## a-Ta0.9Nb0.1O2.5/4H-SiC interface
r2SCAN with hybrid band edges results
remark: a learned potential made the glass
hole barrier: 2.102 eV

## crystalline Mo3HfC4/a-ZrO2 interface, with 2 interfacial O atoms per nm²
r2SCAN with HSE06 band edges results
remark: a learned potential made the glass; doubtful
hole barrier: 4.005 eV

## ML Bi2Se3/VSe2 interface
r2SCAN+rVV10 with HSE06 band edges results
remark: this method failed a lab check: a barrier's change between two contacts, against spectra
hole barrier: 1.145 eV

## Sn3Ru/a-ZrO2 interface
r2SCAN with HSE06 band edges results
remark: a learned potential made the glass; doubtful
hole barrier: 3.643 eV